DFT results

Compound  System  Method  Result
polar orthorhombic (Pca21) HfO2 with Sr on 3.12% of the cation sites and Nb on 6.25% of the cation sites  stress-free, one quasi-random Hf29Nb2SrO64 cell, lowest unconstrained path found for polarization reversal in 32 formula units  r²SCAN+rVV10  transition-state volume per cation 33.08 Å^3; computed energy band gap (at the transition state) 3.49 eV
layered hexagonal AlN, held flat, with Si substituted on 6.25% of cation sites and 2.08% of cation sites left vacant for charge compensation  -2% biaxial strain relative to the wurtzite phase's (0001) plane, one Al44Si3N48 SQS cell  r²SCAN+rVV10  volume per cation 18.23 Å^3; lattice parameter ratio c/a 1.509; mean biaxial stress (tension positive) -45.3 GPa